First-principles data

## LiV(HPO4)2 (#18)
PBEsol+U+V (each end's U and V by linear response) results
average open-circuit voltage (OCV) for full lithium removal at the PBEsol+U+V level: 4.66 V

## Li4Sn3V5O16 (#1)
PBEsol+U+V (each end's U and V by linear response) results
average open-circuit voltage (OCV) for full lithium removal at the PBEsol+U+V level: 3.74 V